DFT results

formula & case & method & Voronoi spin population of the atom [electrons] \\
\hline
Si (silicon) & ruthenium in an interstitial position ($\mathrm{Ru_{i}}$), charge -1, spin 1/2, about D2d symmetry, nucleus: Si with 4 Si at 2.31 to 2.38 Å and 1 Ru at 2.44 Å, 2.44 Å from the atom with the most spin, mean of 4 alike & DD-PBE0 on HSE06 geometries & 0.062 \\